First-principles data

Q: What does r2SCAN+rVV10 give for Ta(NMe2)5 adsorbed on a free sheet of graphene (coverage 0.77 per nm², intact)?
A: The closest-contact distance between adsorbate H and surface C atoms not bonded to each other is 2.84 angstrom and the largest change in d(Ta–N) from the free to the adsorbed molecule is 0.014 angstrom.